compound; case; theory; remark; energy change per molecule on reaction of the gas with the uncoated surface (negative if energy is released) [eV]
clean copper (100) surface; ordered monolayer of the thiol C10H5F17S (R-SH → RS* + ½ H2, R = 1H,1H,2H,2H-perfluorodecyl), 2.63 molecules/nm², 1 per cell; r2SCAN+rVV10 on rev-vdW-DF2 geometries; "not checked against measurements; without the metal adatoms that real thiolates bind"; -2.66